Computed values

| formula | symmetry | case | method | remark | result |
|---|---|---|---|---|---|
| AgRu2Al3In | Amm2 | - | HSE06 | - | electronic density of states near the Fermi level (within about 0.4 eV) 0.211 states/eV per atom |
| tetragonal Pd3ScIn2 | P4/mmm, tetragonal | - | PET-OMat-S (machine-learned potential) | - | lowest zone-center optical phonon frequency (negative if imaginary) 62.03 cm⁻¹ |
| Hg6TeS3Se2 | - | ultrathin sheet, under an in-plane biaxial strain of +1.6% | HSE06@PBE | doubtful | VBM depth below vacuum 5.81 eV |
| rhombohedral ScSbGa2O6 | R3, rhombohedral | - | GGA-PBEsol | - | E_f -2.14 eV per atom |
| cubic aluminium nitride | Fm-3m, cubic | uniaxial strain ε = -2% along [110] | r²SCAN | doubtful | electron effective mass 0.37 m_0 |
| hexagonal CsTe | P-62m, hexagonal | at 0.5 GPa | WC | - | calculated bandgap 0.49 eV |
| SbSe | P-3m1 | on the lattice of SbTe | r2SCAN+rVV10 | - | calculated bandgap 0.00 eV |
| triclinic Au3CuNi2Pt6Rh4 | P1, triclinic | - | MACE-MPA-0 (machine-learned potential) | - | lowest zone-center optical phonon frequency (negative if imaginary) 55.64 cm⁻¹ |